r2SCAN run on BaPdZn2 (Cmcm, orthorhombic) finished: unit-cell parameter a = 4.202 Å, b-axis length = 11.59 Å, unit cell dimension c = 7.692 Å
r2SCAN run on Ba2CdS3 (Pnma, orthorhombic), calcium replacing barium (10-fold site), substitution level 1/16 finished: unit-cell parameter a = 8.970 Å, b-axis length = 4.361 Å, unit cell dimension c = 17.23 Å, average bond length at the dopant site (10 nearest neighbors) = 3.386 Å, relative change in volume per atom = -1.151 %
r2SCAN run on InGa3Al4As8 (Cm, monoclinic), germanium replacing arsenic (site 5 of 8), substitution level 1/24 finished: unit-cell parameter a = 7.003 Å, b-axis length = 4.044 Å, unit cell dimension c = 26.67 Å, average bond length at the dopant site (4 nearest neighbors) = 2.443 Å, relative change in volume per atom = 0.123 %
r2SCAN run on Sc2S3 (Fddd, orthorhombic), tantalum replacing scandium (site 2 of 2), 6.25% Ta-doped finished: unit-cell parameter a = 7.354 Å, b-axis length = 10.34 Å, unit cell dimension c = 22.06 Å, average bond length at the dopant site (6 nearest neighbors) = 2.496 Å, relative change in volume per atom = -1.864 %